Simulation summary

interstitial C near the interface of SiO2 on the polar faces of 4H-SiC, 2.4 Å into the 4H-SiC from interface 2, the C face, (000-1), of 4H-SiC against SiO2, bonded to 2 C at charge +2, bonded to 2 C + 2 Si at charge -2 by HSE06 (remark: one site in one model; this method missed its lab check) -> +1/0 CTL referenced to the VBM of amorphous SiO2 3.73 eV, trap level (+1/0) below EC of a-SiO2 3.74 eV, thermodynamic transition level ε(0/-1) relative to the 4H-SiC valence band maximum 2.83 eV, thermodynamic charge-transition level ε(0/-1) below the conduction-band minimum of 4H-SiC 0.31 eV, 0/-1 CTL referenced to the VBM of amorphous SiO2 5.21 eV, trap level (0/-1) below EC of a-SiO2 2.26 eV
an N vacancy near the interface of SiO2 on Si3N4, 1.8 Å into the amorphous Si3N4 from interface 1, at a site bonded to 3 Si by HSE06 (remark: one site in one model; a metastable level; the defect moves or rebonds away from this site; this method missed its lab check) -> 0/-1 CTL referenced to the VBM of amorphous SiO2 4.76 eV, trap level (0/-1) below EC of a-SiO2 2.72 eV
vacant O site near the boundary between non-crystalline SiO2 and non-crystalline InGaZnO4 (model 2), interface 2, depth 1.8 Å into a-SiO2, CN(In) = 1, CN(Si) = 1 by HSE06 (remark: one site in one model; one charge is only metastable; not converged with the cell's size; this method missed its lab check) -> +2/0 CTL referenced to the VBM of amorphous SiO2 3.62 eV, trap level (+2/0) below EC of a-SiO2 3.85 eV
nitrided SiO2/Si(110) system, Si dangling bond (backed by three Si, a centre of the Pb family) near the interface, depth in Si = 0.8 Å, relative to interface 1 by HSE06 (remark: one site in one model; this method failed its lab check) -> 0/-1 CTL referenced to the VBM of amorphous SiO2 4.44 eV, trap level (0/-1) below EC of a-SiO2 3.03 eV
O vacancy near the interface of m-ZrO2(001) on a-SiO2, interface 1, depth 0.6 Å into a-SiO2, CN(Si) = 1, CN(Zr) = 1 by HSE06 (remark: one site in one model; this method missed its lab check) -> 0/-1 CTL referenced to the VBM of amorphous SiO2 5.53 eV, trap level (0/-1) below EC of a-SiO2 1.94 eV
an N vacancy near the interface of SiO2 on GaN(1-100), 0.6 Å into the GaN from interface 2, at a site bonded to 3 Ga + 1 Si by HSE06 (remark: one site in one model; a metastable level; the defect moves or rebonds away from this site; this method missed its lab check) -> 0/-1 CTL referenced to the VBM of amorphous SiO2 4.29 eV, trap level (0/-1) below EC of a-SiO2 3.18 eV